Crystal	Functional	Remark	ΔE_ads from the free atom (negative = exothermic) [eV]
a single Cu adatom on Cu(111) with a quarter monolayer of N	r²SCAN+rVV10	this method missed its lab check on metal adatoms; the added element's arrangement is assumed	-4.189
Ru monomer on a monolayer of Ag strained pseudomorphically to Mo(110)	r²SCAN+rVV10	this method missed its lab check on metal adatoms; the clean slab's structure differs between functionals; the added element's arrangement is assumed	-3.057
a single Cu adatom on Co(0001) under 3% of biaxial compression	r²SCAN+rVV10	this method missed its lab check on metal adatoms	-3.351
a single H adatom on Ir(111)	r²SCAN+rVV10	not checked against measurements	-2.837
single Cl adatom on clean AlN(10-10)	GGA-PBEsol	not checked against measurements	-2.997
Nb/Nb(2 ML)/W(110) (single adatom, pseudomorphic film)	r²SCAN+rVV10	this method missed its lab check on metal adatoms; functionals disagree on its spin; the added element's arrangement is assumed	-4.875
single Mn adatom on monolayer WSe2	r²SCAN+rVV10	this method missed its lab check on metal adatoms	-0.526
lone W adatom on the Co-alloyed Ta(110) surface, with Co in 25% of top-layer sites	GGA-PBEsol	the same calculation in r2SCAN+rVV10 missed its lab check on metal adatoms; the adatom is metastable, as it's lower once it enters or rearranges the surface; the added element's arrangement is assumed	-7.681
isolated Al adatom on Al(111) with 0.25 ML of Si substituted into the surface layer	RPBE	the same calculation in r2SCAN+rVV10 missed its lab check on metal adatoms; the added element's arrangement is assumed	-2.683
a single F adatom on Ru(0001)	GGA-PBEsol	not checked against measurements	-4.410
single Ti adatom on monolayer MoS2	rev-vdW-DF2	the same calculation in r2SCAN+rVV10 missed its lab check on metal adatoms; the adatom is metastable, as it's lower once it enters or rearranges the surface; functionals disagree on its spin	-2.832
a single Rh adatom on Rh(111) with Zn in a quarter of its top layer	r²SCAN+rVV10	this method missed its lab check on metal adatoms; the slab's magnetism may be an artefact; the added element's arrangement is assumed	-4.334
single Ru adatom on clean InAs(110)	HSE06+D3(BJ)//r²SCAN+rVV10	the same calculation in r2SCAN+rVV10 missed its lab check on metal adatoms; the adatom is metastable, as it's lower once it enters or rearranges the surface; functionals disagree on its spin	-2.746
a single Rh adatom on bare GaAs(110)	rev-vdW-DF2	the same calculation in r2SCAN+rVV10 missed its lab check on metal adatoms; it lies within the top layers, so is no ordinary adatom	-4.826
copper adatom on magnesium (0001)	r²SCAN+rVV10	this method missed its lab check on metal adatoms	-2.733
single Mn_ad on clean W2N(001) (β-Mo2N type, tetragonal)	RPBE	the same calculation in r2SCAN+rVV10 missed its lab check on metal adatoms; the adatom is metastable, as it's lower once it enters or rearranges the surface; the surface is metastable, as it has a lower form	-2.658
a single Ru adatom on bare ZrN(100)	rev-vdW-DF2	the same calculation in r2SCAN+rVV10 missed its lab check on metal adatoms; the program warned about an electronic state	-4.991
single Au atom adsorbed on the bare Ta-terminated θ-TaN(0001) surface	rev-vdW-DF2	the same calculation in r2SCAN+rVV10 missed its lab check on metal adatoms	-4.333
single Mg adatom on clean MgO(100)	rev-vdW-DF2	the same calculation in r2SCAN+rVV10 missed its lab check on metal adatoms	-0.367
adsorbed W monomer on graphene	GGA-PBEsol	the same calculation in r2SCAN+rVV10 missed its lab check on metal adatoms; functionals disagree on its spin	-1.029